Computed values

r2SCAN meta-GGA gives the LaYO4 (010) surface (No. 8) (5.9 Å thick film) an E_vac − E_VBM of 3.88 eV.

HSE12s gives the Li3LaAs2 (10-10) surface (No. 164) (7.5 Å thick film) an E_vac − E_VBM of 4.02 eV.

HSE12s gives the (11-20) surface of HgZn3STe3 (P3m1) (6.4 Å film) an E_vac − E_VBM of 5.91 eV.

vdW-DF-cx predicts that a nanosheet of TiPtSe4 has an E_vac − E_VBM of 5.44 eV.

r²SCAN+rVV10 gives the Y2NiZnO6 (11-20) surface (No. 148) (5.4 Å thick film) an E_vac − E_VBM of 6.46 eV.

GAM gives the ordered Sn0.5Si2Ge1.5C (100) surface (No. 44) (3.5 Å thick film) an E_vac − E_VBM of 4.88 eV.

TM predicts that the tetragonal magnesium difluoride (001) surface (13.8 Å thick film) has an E_vac − E_VBM of 7.82 eV.

r2SCAN meta-GGA gives the (010) surface of Sc2Ge2Te5 (Cm) (8.8 Å film) an E_vac − E_VBM of 5.01 eV.